{"formula": "Sc6MgIn5", "sg": "Immm", "xc": "r²SCAN", "remark": "metallic, and in good metals electrons carry most of the heat", "B/G ratio": 2.38, "longitudinal acoustic velocity [km/s]": 4.50, "transverse sound velocity [km/s]": 2.33, "average sound velocity [km/s]": 2.61, "Debye temp. [K]": 276, "minimum lattice contribution to the thermal conductivity [W/(m K)]": 0.64}